Q: What does PBEsol+D3(BJ) give for Bi₄SSe₃I₄ in Pm (remark: doubtful)?
A: The direction-averaged hole mass mh (harmonic mean) is 0.706 m_e.

Task: estimate the TPSS result for HfSiC₂ in Cm.
Answer: direction-averaged hole mass mh (harmonic mean) 1.132 m_e

Q: What does DFT-PBE give for AuLi₇O₄ in R-3m?
A: The direction-averaged hole mass mh (harmonic mean) is 2.215 m_e.

Q: What does DFT-r2SCAN give for α-Mg₂SiO₄ (under uniaxial strain of -0.8% in the [100] direction)?
A: The direction-averaged hole mass mh (harmonic mean) is 2.110 m_e, the E_strained − E_unstrained is 0.434 meV/atom and the σ (uniaxial, tension positive) is -1.479 GPa.

Task: estimate the DFT-r2SCAN result for Na3F2Cl in C2/c (remark: doubtful).
Answer: direction-averaged hole mass mh (harmonic mean) 2.801 m_e

Q: What does DFT-r2SCAN give for Mg2ZrTiO6 in Fm-3m (remark: doubtful)?
A: The direction-averaged hole mass mh (harmonic mean) is 1.503 m_e.

Q: What does DFT-PBEsol give for Ba2OFCl in Cmme (remark: doubtful)?
A: The direction-averaged hole mass mh (harmonic mean) is 2.928 m_e.

Q: What does DFT-PBEsol give for HfO₂ in C2/m (remark: doubtful)?
A: The direction-averaged hole mass mh (harmonic mean) is 4.000 m_e.

Task: estimate the PBE+D3 result for Al4TeSe2S in P3m1.
Answer: direction-averaged hole mass mh (harmonic mean) 0.313 m_e

Task: estimate the DFT-PBE result for RbNaPtI6 in F-43m (remark: doubtful: the gap is so narrow that the bands may be inverted).
Answer: direction-averaged hole mass mh (harmonic mean) 0.725 m_e

Q: What does DFT-r2SCAN give for Sr₂SnPbO₆ in Fm-3m (remark: doubtful)?
A: The direction-averaged hole mass mh (harmonic mean) is 1.075 m_e.

Task: estimate the DFT-PBEsol result for fluorite-type SrCl2 in Fm-3m (-1% biaxial strain in the (001) plane).
Answer: direction-averaged hole mass mh (harmonic mean) 0.982 m_e, E_strained − E_unstrained 1.465 meV/atom and direction-averaged in-plane stress σip (positive for tension) -0.845 GPa

Task: estimate the LDA (VWN) result for BP in P-6m2 (biaxial ε∥ = -1%, (0001) plane) (remark: doubtful: the k-points may have missed a band edge, or a crossing of bands).
Answer: direction-averaged hole mass mh (harmonic mean) 0.194 m_e

Q: What does DFT (LDA) give for CaZn₃O₄ in Amm2 (biaxial ε∥ = -2%, (010) plane) (remark: doubtful)?
A: The direction-averaged hole mass mh (harmonic mean) is 1.028 m_e.

Task: estimate the MS2 result for NaLaHfSnO₆ in I-4 (uniaxial [110] strain of +1.6%, laterally clamped) (remark: doubtful).
Answer: direction-averaged hole mass mh (harmonic mean) 1.795 m_e

Task: estimate the PBE+D3(BJ) result for Rb₅PBr₂ in P4/mmm.
Answer: direction-averaged hole mass mh (harmonic mean) 1.984 m_e